Computed values

Formula	Symmetry	Method	E_coh (DMC) [eV/atom]	experiment
KNa2YBr6	R3	diffusion Monte Carlo on cohesion (with LDA's fixed nodes)	3.62	-
α-magnesium nitride	-	diffusion Monte Carlo on cohesion (with LDA's fixed nodes)	3.761	cohesive energy 439.58 kcal/mol (0 K)
orthorhombic antimony selenide	-	diffusion Monte Carlo on cohesion (with LDA's fixed nodes)	2.80	cohesive energy 2.82 eV per atom (heats of formation)
uzonite (tetraarsenic pentasulfide)	-	diffusion Monte Carlo on cohesion (with LDA's fixed nodes)	3.06	-
aluminum oxyfluoride	Pnma	diffusion Monte Carlo on cohesion (with LDA's fixed nodes)	5.975	-
Sr2Sc2(B2O5)(BO3)2	P-1	diffusion Monte Carlo on cohesion (with LDA's fixed nodes)	6.74	-
SiAs4Te8	F-43m	diffusion Monte Carlo on cohesion (with LDA's fixed nodes)	2.66	-
sodium selenide	P63/mmc	diffusion Monte Carlo on cohesion (with LDA's fixed nodes)	2.79	Na2Se (Fm-3m): cohesive energy 2.72 eV per atom (heats of formation)